DFT results

1. Rb6OTe2 (space group P-3m1): GGA-PBEsol calculated bandgap energy 1.49 eV
2. Pd2AgSn (space group Fm-3m): HSE DOS within ~0.2 eV of EF 0.303 states/eV per atom, mean Fermi velocity ⟨vF⟩ 11.90 10⁵ m/s